Crystal, Case, Theory, Normal component of the H kinetic energy after 2.14 fs [eV], Normal component of the H kinetic energy after 4.94 fs [eV], Normal component of the H kinetic energy after 9.15 fs [eV], Normal component of the H kinetic energy after 15.17 fs [eV]
"initially bare Si(100), with buckled dimers (p(2×2)), then modified (added H: 10.2 per nm²)", "recoil ejection of H from the surface, kick along the outward normal to the H atom, which has 1 H-Si bond to the surface and is outermost, 1.18 nm² cell at 0 K, one trajectory after a recoil of 3.694 eV", r2SCAN molecular dynamics, 2.60, 1.19, 0.52, 0.25